Cs2VF6 (Fm-3m): calculated and measured properties

### Lattice constant a
| source | value | notes |
|---|---|---|
| DFT-r2SCAN | 8.979 Å | calculated |
| experiment | 9.03 Å | K2PtCl6 type |